Calculated properties

According to r2SCAN+rVV10//rev-vdW-DF2, Al(CH3)3* → Al(CH3)2* + CH3* on the Al/Rh-terminated RhAl(110) surface with 15.8 preadsorbed Al atoms/nm² (cell cross-section 1.01 nm^2) (remark: the same calculation in rev-vdW-DF2 missed its lab check on clean surfaces' barriers; the surface itself rearranges) has a forward activation barrier from the adsorbed reactant of 0.11 eV, a reverse barrier height, Eb,rev, from products at infinite separation on the surface of 0.21 eV and an apparent activation energy relative to the gas-phase reactant of -1.05 eV.